Calculated properties

## Na2BiInSe4 (space group P2/c), (011) surface
r²SCAN results
E_vac − E_VBM: 5.0 eV

## ilmenite-type TiSnO3 (space group R-3), (0001) surface
r²SCAN results
E_vac − E_VBM: 5.1 eV

## Cs6MgTl6Ge6(10-11) slab (space group R-3)
r²SCAN results
E_vac − E_VBM: 2.6 eV

## Au3TaTe4(100) slab (space group P-43m)
r²SCAN+rVV10 results
E_vac − E_VBM: 4.5 eV

## BiNi2O4(311) slab (space group Fd-3m)
r²SCAN results
E_vac − E_VBM: 4.8 eV

## Si5C2N4(10-10) slab (space group P63cm)
r²SCAN results
E_vac − E_VBM: 6.6 eV

## gallium(II) oxide(001) slab (space group Pbca)
r²SCAN results
E_vac − E_VBM: 6.0 eV

## indium titanate(101) slab (space group Pnma)
r²SCAN results
E_vac − E_VBM: 6.7 eV

## MgAl4Te7(101) slab (space group C2)
r²SCAN results
E_vac − E_VBM: 5.8 eV

## CaSnTe2(001) slab (space group P4/nmm)
r²SCAN+rVV10 results
E_vac − E_VBM: 4.3 eV

## KGeNbO5 (space group P21/c), (100) surface
r²SCAN results
E_vac − E_VBM: 7.8 eV

## Hf2(BO4)(PO4) (space group I-4m2), (100) facet
r²SCAN results
E_vac − E_VBM: 7.0 eV

## Zn3GaO3N(11-20) slab (space group P3m1)
r²SCAN results
E_vac − E_VBM: 5.8 eV

## CuAlSi2As4 (space group Pc), (010) surface
r²SCAN results
E_vac − E_VBM: 5.1 eV

## LiGa7N7H(11-20) slab (space group P3m1)
r²SCAN results
E_vac − E_VBM: 4.7 eV

## HgGaAlSiAs4(100) slab (space group I-4)
r²SCAN results
E_vac − E_VBM: 5.2 eV

## Al2MoO6(110) slab (space group P42/mnm)
r²SCAN results
E_vac − E_VBM: 7.5 eV

## Ga3OCl5(101) slab (space group P-1)
r²SCAN+rVV10 results
E_vac − E_VBM: 7.4 eV

## Mg2AlF7(01-1) slab (space group P-1)
r²SCAN results
E_vac − E_VBM: 9.0 eV

## Zn4Ga2As3I5(010) slab (space group Pmm2)
r²SCAN results
E_vac − E_VBM: 5.5 eV

## MgZnBr4 (space group P2/m), (001) surface
r²SCAN results
E_vac − E_VBM: 7.5 eV

## MgZr4N6(131) slab (space group C2/m)
r²SCAN results
E_vac − E_VBM: 4.3 eV

## Li6BeO4(021) slab (space group Pmmn)
r²SCAN results
E_vac − E_VBM: 4.7 eV

## NiWO(PO4)2(001) slab (space group Pnma)
r²SCAN+U results
E_vac − E_VBM: 8.5 eV

## ordered In0.8Ga0.2N(120) slab (space group I-4)
r²SCAN results
E_vac − E_VBM: 5.4 eV

## lead(IV) fluoride(001) slab (space group I4/mmm)
r²SCAN+rVV10 results
E_vac − E_VBM: 11.2 eV

## aluminum(III) oxide(110) slab (space group Cmc21)
r²SCAN results
E_vac − E_VBM: 8.6 eV

## orthorhombic lanthanum scandium oxide(100) slab (space group Pnma)
r²SCAN results
E_vac − E_VBM: 5.8 eV

## ordered Ge0.75Si0.25O2(111) slab (space group P21/c)
r²SCAN results
E_vac − E_VBM: 8.3 eV

## IrPtP4 (space group P21/c), (100) surface
r²SCAN results
E_vac − E_VBM: 5.5 eV

## AsOCl (space group P212121), (001) surface
r²SCAN+D4 results
E_vac − E_VBM: 6.7 eV

## Zn2SnP2Te(116) slab (space group I-4m2)
r²SCAN+rVV10 results
E_vac − E_VBM: 5.4 eV